Calculated properties

Task: estimate the r2SCAN result for nickel monoaluminide (Pm-3m, No. 221) (in compression along [110], other stresses relaxed).
Answer: strain energy (at 12% compressive strain) 99.4 meV/atom and strain energy (at 14% compressive strain) 127.0 meV/atom

Task: estimate the r2SCAN result for silicon (Fd-3m, No. 227) (in shear on (111) along [11-2], other stresses relaxed).
Answer: strain energy (at 1.4% shear strain) 0.7 meV/atom, strain energy (at 3.5% shear strain) 4.5 meV/atom, strain energy (at 7% shear strain) 17.7 meV/atom, strain energy (at 10.5% shear strain) 38.4 meV/atom, strain energy (at 14% shear strain) 65.5 meV/atom and strain energy (at 17.5% shear strain) 97.3 meV/atom

Task: estimate the r2SCAN result for an ordered substitutional alloy with B occupying 1/6 of the Al sites in aluminum nitride (P63mc, No. 186) (wurtzite structure, neutral Al5BN6 cell of symmetry P31m, in tension along [0001], other stresses relaxed).
Answer: strain energy (at 1% tensile strain) 1.1 meV/atom, strain energy (at 2.5% tensile strain) 7.1 meV/atom, strain energy (at 5% tensile strain) 28.1 meV/atom, strain energy (at 6.2% tensile strain) 43.6 meV/atom, strain energy (at 7.5% tensile strain) 61.8 meV/atom and strain energy (at 8.1% tensile strain) 71.6 meV/atom

Task: estimate the r2SCAN result for iridium (Fm-3m, No. 225) (in tension along [111], other stresses relaxed).
Answer: strain energy (at 1% tensile strain) 2.9 meV/atom, strain energy (at 2.5% tensile strain) 17.4 meV/atom, strain energy (at 5% tensile strain) 64.6 meV/atom and strain energy (at 7.5% tensile strain) 135.4 meV/atom

Task: estimate the r2SCAN result for carbon (Fd-3m, No. 227) (in shear on (001) along [100], other stresses relaxed).
Answer: strain energy (at 1.4% shear strain) 2.0 meV/atom, strain energy (at 3.5% shear strain) 12.7 meV/atom, strain energy (at 7% shear strain) 50.4 meV/atom, strain energy (at 10.5% shear strain) 112.2 meV/atom, strain energy (at 14% shear strain) 196.8 meV/atom and strain energy (at 17.5% shear strain) 301.7 meV/atom

Q: What does r2SCAN give for W (Im-3m) (in tension along [210], other stresses relaxed)?
A: The strain energy (at 1% tensile strain) is 2.1 meV/atom, the strain energy (at 2.5% tensile strain) is 12.7 meV/atom, the strain energy (at 5% tensile strain) is 48.4 meV/atom, the strain energy (at 7.5% tensile strain) is 102.3 meV/atom, the strain energy (at 10% tensile strain) is 169.4 meV/atom and the strain energy (at 12.5% tensile strain) is 243.1 meV/atom.

Q: What does r2SCAN give for tantalum nitride (P-6m2, No. 187) (WC-type structure, in tension along [10-11], other stresses relaxed)?
A: The strain energy (at 1% tensile strain) is 1.9 meV/atom, the strain energy (at 2.5% tensile strain) is 11.6 meV/atom, the strain energy (at 5% tensile strain) is 43.9 meV/atom, the strain energy (at 7.5% tensile strain) is 92.0 meV/atom, the strain energy (at 10% tensile strain) is 150.2 meV/atom and the strain energy (at 11.7% tensile strain) is 193.0 meV/atom.

Q: What does r2SCAN give for titanium nitride (Fm-3m, No. 225) (in tension along [221], other stresses relaxed) (remark: past the first instability in r2SCAN)?
A: The strain energy (at 30% tensile strain) is 714.9 meV/atom, the strain energy (at 32.5% tensile strain) is 795.3 meV/atom, the strain energy (at 35% tensile strain) is 875.1 meV/atom and the strain energy (at 37.5% tensile strain) is 954.0 meV/atom.

Task: estimate the r2SCAN result for boron nitride (F-43m, No. 216) (in tension along [100], other stresses relaxed) (remark: past the first instability in r2SCAN).
Answer: strain energy (at 27.5% tensile strain) 914.6 meV/atom, strain energy (at 30% tensile strain) 1066.8 meV/atom, strain energy (at 32.5% tensile strain) 1226.1 meV/atom, strain energy (at 35% tensile strain) 1391.5 meV/atom, strain energy (at 37.5% tensile strain) 1561.8 meV/atom and strain energy (at 40% tensile strain) 1736.2 meV/atom

Task: estimate the r2SCAN result for silicon carbide (P63mc, No. 186) (4H polytype, in biaxial tension in (0001), equal strains in the plane, free along its normal).
Answer: strain energy (at 0.8% biaxial strain) 2.5 meV/atom, strain energy (at 2% biaxial strain) 15.3 meV/atom, strain energy (at 4% biaxial strain) 58.6 meV/atom, strain energy (at 6% biaxial strain) 125.8 meV/atom, strain energy (at 8% biaxial strain) 213.2 meV/atom and strain energy (at 10% biaxial strain) 317.2 meV/atom

Task: estimate the r2SCAN result for copper (Fm-3m, No. 225) (in tension along [111], other stresses relaxed) (remark: past the first instability in r2SCAN).
Answer: strain energy (at 22.5% tensile strain) 252.6 meV/atom, strain energy (at 25% tensile strain) 292.8 meV/atom and strain energy (at 27.5% tensile strain) 331.9 meV/atom

Task: estimate the r2SCAN result for an ordered substitutional alloy with Sc occupying 1/8 of the Ga sites in gallium arsenide (F-43m, No. 216) (neutral Ga7ScAs8 cell of symmetry F-43m, in tension along [111], other stresses relaxed).
Answer: strain energy (at 14.1% tensile strain) 130.1 meV/atom, strain energy (at 15% tensile strain) 143.8 meV/atom, strain energy (at 15.6% tensile strain) 152.9 meV/atom, strain energy (at 16.2% tensile strain) 162.0 meV/atom and strain energy (at 17.5% tensile strain) 178.8 meV/atom